Simulation summary

rhombohedral Fe15Mo2Nd2 (R-3m)
functional: PBE
E_f: 0.05 eV/atom

wurtzite SiGe (P63mc)
functional: r2SCAN+SOC
remark: doubtful: it includes the strain energy of another functional's geometry
E_f: 0.04 eV/atom

ZrGe3Si2N8 (Pm)
functional: PBE
remark: doubtful
E_f: -0.52 eV/atom

InGaAsSb (Cm)
functional: r2SCAN+rVV10
E_f: -0.24 eV/atom

rhombohedral AlScLu2O6 (R3)
functional: MACE-MPA-0 (machine-learned potential)
E_f: -3.54 eV/atom

HfGeO4 (Cmmm)
functional: MS2
remark: doubtful: it includes the strain energy of another functional's geometry
E_f: -2.52 eV/atom

hexagonal ZnGeN2 (zinc germanium nitride) (P-6m2)
functional: r2SCAN
remark: doubtful: it includes the strain energy of another functional's geometry
E_f: 0.67 eV/atom

cubic SnGaNiMn (F-43m)
functional: PW91
remark: doubtful: it includes the strain energy of another functional's geometry
E_f: 0.17 eV/atom

rhombohedral HfTiCN (R3m)
functional: PBE
remark: doubtful: it includes the strain energy of another functional's geometry
E_f: -1.34 eV/atom

Li2SnBr4Cl2 (I4/mmm)
functional: AM05
E_f: -1.03 eV/atom

orthorhombic Cu6NbTi (Pmm2)
functional: PBEsol
E_f: -0.02 eV/atom

orthorhombic BiIn3Ag3Sb (Pmm2)
functional: PBE
remark: doubtful: it includes the strain energy of another functional's geometry
E_f: 0.10 eV/atom

tetragonal InLuN2 (P4/mmm)
functional: PBEsol
E_f: -0.91 eV/atom

rhombohedral Zn3CaO4 (R3m)
functional: r2SCAN
E_f: -1.90 eV/atom

tetragonal MnMg3Te4 (P-4m2)
functional: PET-OMat-S (machine-learned potential)
E_f: -0.69 eV/atom

trigonal HfSiC2 (P3m1)
functional: WC
remark: doubtful: it includes the strain energy of another functional's geometry
E_f: -0.14 eV/atom

hexagonal ReWS4 (P-6m2)
functional: PBE
remark: doubtful: it includes the strain energy of another functional's geometry
E_f: -0.57 eV/atom

monoclinic MoTaZr2C4 (C2/m)
functional: PET-OMat-S (machine-learned potential)
E_f: -0.65 eV/atom

orthorhombic Ni4PdCoMn2 (Pmmm)
functional: PBEsol
E_f: -0.04 eV/atom

cubic SrZrO3 (Pm-3m)
functional: LAK
E_f: -3.61 eV/atom
lab value: SrZrO3 (Pnma): formation enthalpy = -1767.3 kJ/mol (298 K)

Hg2PF (R3m)
functional: RPBE
remark: doubtful: it includes the strain energy of another functional's geometry
E_f: -0.25 eV/atom

cubic ScLu3S4 (Pm-3m)
functional: r2SCAN
E_f: -2.11 eV/atom

trigonal NbTaCN (P3m1)
functional: PBEsol
E_f: -0.43 eV/atom

monoclinic Mo2TiHfSi8 (Pm)
functional: r2SCAN
E_f: -0.32 eV/atom